Computed values

formula & method & remark & result \\
\hline
β-(In0.125Ga0.875)2O3–β-(Al0.125Ga0.875)2O3 heterointerface on a (010) β-(In0.125Ga0.875)2O3 substrate & a dielectric-dependent hybrid + spin-orbit coupling & - & electron barrier from the first layer into the second 0.403 eV; theoretical first layer's gap 4.747 eV; theoretical second layer's gap 5.046 eV \\
β-(Al0.375Ga0.625)2O3–β-(Al0.75Ga0.25)2O3 heterointerface on a (010) β-(Al0.375Ga0.625)2O3 substrate & a dielectric-dependent hybrid + spin-orbit coupling & - & electron barrier from the first layer into the second 0.731 eV; theoretical first layer's gap 5.973 eV; theoretical second layer's gap 6.861 eV \\
InAlP (In content 12.5%)–Al0.0625Ga0.9375P0.9375Sb0.0625 heterointerface on a (001) In0.125Al0.875P substrate & HSE06 + spin-orbit coupling & - & electron barrier from the first layer into the second 0.374 eV; hole barrier from the first layer into the second -0.686 eV; theoretical first layer's gap 2.202 eV; theoretical second layer's gap 1.890 eV \\
InAsSb (Sb content 93.75%)–HgMgTe (Hg content 25%) heterointerface on a (110) Hg0.25Mg0.75Te substrate & HSE06 + spin-orbit coupling & a layer has next to no gap; this method failed a lab check: barrier for electrons & electron barrier from the first layer into the second 0.686 eV \\
In0.5Al0.5As0.125P0.875/AlAs on GaAs(001) & HSE06 + spin-orbit coupling & - & electron barrier from the first layer into the second -0.073 eV; hole barrier from the first layer into the second -0.111 eV; theoretical first layer's gap 2.156 eV; theoretical second layer's gap 1.971 eV \\
InP–In0.5625Ga0.4375As0.875P0.125 heterointerface on a (001) InP substrate & HSE06 + spin-orbit coupling & - & electron barrier from the first layer into the second -0.271 eV; hole barrier from the first layer into the second -0.406 eV; theoretical first layer's gap 1.384 eV; theoretical second layer's gap 0.707 eV \\
InSb–InGaSb (In content 68.75%) heterointerface on a (001) In0.6875Ga0.3125Sb substrate & HSE06 + spin-orbit coupling & - & electron barrier from the first layer into the second -0.084 eV; hole barrier from the first layer into the second 0.071 eV; theoretical first layer's gap 0.110 eV; theoretical second layer's gap 0.096 eV \\
SiGe (Ge content 50%)–SiGe (Ge content 75%) heterointerface on a (001) Si0.25Ge0.75 substrate & HSE06 + spin-orbit coupling & - & electron barrier from the first layer into the second 0.258 eV; hole barrier from the first layer into the second -0.159 eV; theoretical first layer's gap 0.826 eV; theoretical second layer's gap 0.925 eV \\
Ge–Si0.1875Ge0.78125Sn0.03125 heterointerface on a (110) Ge substrate & HSE06 + spin-orbit coupling & - & electron barrier from the first layer into the second 0.012 eV; hole barrier from the first layer into the second 0.103 eV; theoretical first layer's gap 0.716 eV; theoretical second layer's gap 0.831 eV \\
InGaSb (In content 25%)–AlAsSb (Sb content 75%) heterointerface on a (110) GaSb substrate & HSE06 + spin-orbit coupling & - & electron barrier from the first layer into the second 0.393 eV; hole barrier from the first layer into the second 0.641 eV; theoretical first layer's gap 0.428 eV; theoretical second layer's gap 1.462 eV \\
InAlSb (In content 6.25%)–HgCdSe (Hg content 43.75%) heterointerface on a (110) GaSb substrate & HSE06 + spin-orbit coupling & this method failed a lab check: barrier for electrons & electron barrier from the first layer into the second -1.555 eV \\
Sr0.5Pb0.5Hf0.5Ti0.5O3/LaScO3 on KTaO3(001) & a dielectric-dependent hybrid + spin-orbit coupling & this method failed a lab check: barrier for electrons & electron barrier from the first layer into the second 1.920 eV \\
MgSe–CdMgS (Cd content 75%) heterointerface on a (001) InP substrate & HSE06 + spin-orbit coupling & - & electron barrier from the first layer into the second -0.937 eV; hole barrier from the first layer into the second -0.050 eV; theoretical first layer's gap 3.524 eV; theoretical second layer's gap 2.536 eV \\
AlAs/In0.0625Al0.625Ga0.3125As on GaAs(110) & HSE06 + spin-orbit coupling & - & electron barrier from the first layer into the second 0.163 eV; hole barrier from the first layer into the second -0.262 eV; theoretical first layer's gap 1.969 eV; theoretical second layer's gap 1.870 eV \\
InGaAs (In content 6.25%)–AlGaAs (Al content 12.5%) heterointerface on a (001) GaAs substrate & HSE06 + spin-orbit coupling & - & electron barrier from the first layer into the second 0.145 eV; hole barrier from the first layer into the second 0.103 eV; theoretical first layer's gap 1.191 eV; theoretical second layer's gap 1.439 eV \\
GaAsP (P content 75%)–AlGaP (Al content 87.5%) heterointerface on a (001) GaP substrate & HSE06 + spin-orbit coupling & - & electron barrier from the first layer into the second -0.521 eV; hole barrier from the first layer into the second 0.737 eV; theoretical first layer's gap 1.987 eV; theoretical second layer's gap 2.203 eV \\
AlGaN (Al content 31.25%)–InGaN (In content 6.25%) heterointerface on a (0001) GaN substrate & HSE06 + spin-orbit coupling & - & electron barrier from the first layer into the second -0.517 eV; theoretical first layer's gap 3.795 eV; theoretical second layer's gap 2.962 eV \\
InP–In0.75Al0.25As0.5P0.5 heterointerface on a (001) InP substrate & HSE06 + spin-orbit coupling & - & electron barrier from the first layer into the second 0.103 eV; hole barrier from the first layer into the second -0.110 eV; theoretical first layer's gap 1.384 eV; theoretical second layer's gap 1.378 eV \\
CdSSe (Se content 93.75%)–ZnTe heterointerface on a (001) ZnTe substrate & HSE06 + spin-orbit coupling & - & electron barrier from the first layer into the second 1.378 eV; hole barrier from the first layer into the second -0.802 eV; theoretical first layer's gap 1.413 eV; theoretical second layer's gap 1.989 eV \\
Ge–InAlP (In content 31.25%) heterointerface on a (110) Ge substrate & HSE06 + spin-orbit coupling & this method failed a lab check: barrier for electrons & electron barrier from the first layer into the second 0.031 eV \\
Si0.625Ge0.375/Si0.9375Ge0.0625 on Si(110) & HSE06 + spin-orbit coupling & - & electron barrier from the first layer into the second -0.067 eV; hole barrier from the first layer into the second 0.340 eV; theoretical first layer's gap 0.795 eV; theoretical second layer's gap 1.068 eV \\
GaAs–In0.1875Ga0.8125As0.9375P0.0625 heterointerface on a (110) GaAs substrate & HSE06 + spin-orbit coupling & - & electron barrier from the first layer into the second -0.108 eV; hole barrier from the first layer into the second -0.063 eV; theoretical first layer's gap 1.304 eV; theoretical second layer's gap 1.133 eV \\
Ba0.5Sr0.5HfO3–KTa0.5Nb0.5O3 heterointerface on a (001) Sr0.5Pb0.5SnO3 substrate & a dielectric-dependent hybrid + spin-orbit coupling & this method failed a lab check: barrier for electrons & electron barrier from the first layer into the second -2.418 eV \\
AlGaAs (Al content 75%)–AlGaAs (Al content 12.5%) heterointerface on a (110) Al0.75Ga0.25As substrate & HSE06 + spin-orbit coupling & - & electron barrier from the first layer into the second -0.193 eV; hole barrier from the first layer into the second -0.370 eV; theoretical first layer's gap 1.975 eV; theoretical second layer's gap 1.411 eV \\
AlAsSb (Sb content 75%)–GaSb heterointerface on a (001) GaSb substrate & HSE06 + spin-orbit coupling & - & electron barrier from the first layer into the second -0.249 eV; hole barrier from the first layer into the second -0.542 eV; theoretical first layer's gap 1.380 eV; theoretical second layer's gap 0.589 eV \\
GaSb/In0.25Al0.75Sb on In0.25Al0.75Sb(001) & HSE06 + spin-orbit coupling & - & electron barrier from the first layer into the second 0.732 eV; hole barrier from the first layer into the second 0.427 eV; theoretical first layer's gap 0.259 eV; theoretical second layer's gap 1.417 eV \\
AlAsSb (Sb content 81.25%)–In0.375Ga0.625As0.8125Sb0.1875 heterointerface on a (001) GaSb substrate & HSE06 + spin-orbit coupling & - & electron barrier from the first layer into the second -1.119 eV; hole barrier from the first layer into the second -0.236 eV; theoretical first layer's gap 1.441 eV; theoretical second layer's gap 0.085 eV \\
InGaSb (In content 87.5%)–InAlSb (In content 87.5%) heterointerface on a (001) InSb substrate & HSE06 + spin-orbit coupling & a layer has next to no gap & electron barrier from the first layer into the second 0.197 eV; hole barrier from the first layer into the second 0.061 eV; theoretical first layer's gap -0.024 eV; theoretical second layer's gap 0.234 eV \\
GaAsSb (Sb content 50%)–In0.25Al0.75As0.8125Sb0.1875 heterointerface on a (001) InP substrate & HSE06 + spin-orbit coupling & - & electron barrier from the first layer into the second 0.349 eV; hole barrier from the first layer into the second 0.562 eV; theoretical first layer's gap 0.741 eV; theoretical second layer's gap 1.652 eV \\
InP/In0.5Al0.5As0.8125P0.1875 on InP(001) & HSE06 + spin-orbit coupling & - & electron barrier from the first layer into the second 0.293 eV; hole barrier from the first layer into the second -0.136 eV; theoretical first layer's gap 1.384 eV; theoretical second layer's gap 1.541 eV \\
Cd0.75Mg0.25S0.25Se0.75–HgZnTe (Hg content 12.5%) heterointerface on a (001) CdS0.125Se0.875 substrate & HSE06 + spin-orbit coupling & - & electron barrier from the first layer into the second 0.841 eV; hole barrier from the first layer into the second -1.161 eV; theoretical first layer's gap 1.916 eV; theoretical second layer's gap 1.596 eV \\
InGaSb (In content 62.5%)–InSb heterointerface on a (001) InSb substrate & HSE06 + spin-orbit coupling & a layer has next to no gap & electron barrier from the first layer into the second 0.107 eV; hole barrier from the first layer into the second 0.105 eV; theoretical first layer's gap -0.135 eV; theoretical second layer's gap 0.077 eV \\